Compound, Theory, Remark, Result
one O atom on free-standing graphene with a six-atom hole (one ring) whose 6 rim atoms are replaced by O, HSE06-D3(BJ) on r²SCAN+rVV10 geometries, "r2SCAN+rVV10 missed the one such barrier measured; the top is that of leaving the landing site, not of the opening itself; changing places with one of the sheet's atoms may be far easier; partly strain, at r2SCAN+rVV10's lattice constant", "energy at the permeation saddle point (free-atom limit taken as zero) -0.08 eV; E_TS for penetration relative to ½ O2 2.60 eV; energy relative to an adatom on the pristine sheet, at the transition state for passing through 1.52 eV"
lone manganese adatom on suspended monolayer graphene with a subnanometre one-ring pore (six C atoms removed) whose 6 edge atoms are each capped by one hydrogen atom, HSE06+rVV10 on r²SCAN+rVV10 geometries, "the same calculation in r2SCAN+rVV10 missed its lab check; the highest hop lies on one face, not in the crossing", "ΔE_TS for atom permeation, referenced to the gas-phase atom 1.31 eV; energy relative to an adatom on the pristine sheet at the transition state for passing through 1.35 eV"
lone scandium adatom on suspended monolayer graphene with a subnanometre one-ring pore (six C atoms removed) whose 6 edge atoms are each capped by one fluorine atom, RPBE on r²SCAN+rVV10 geometries, the same calculation in r2SCAN+rVV10 missed its lab check, "ΔE_TS for atom permeation, referenced to the gas-phase atom -1.34 eV; energy relative to an adatom on the pristine sheet at the transition state for passing through -0.48 eV"
"lone V atom on a free-standing 1H-MoS2 sheet, one layer thick, with Re substituting for one Mo", HSE06+rVV10 on r²SCAN+rVV10 geometries, the same calculation in r2SCAN+rVV10 missed its lab check, "ΔE_TS for atom permeation, referenced to the gas-phase atom -1.11 eV; energy relative to an adatom on the pristine sheet at the transition state for passing through 0.90 eV"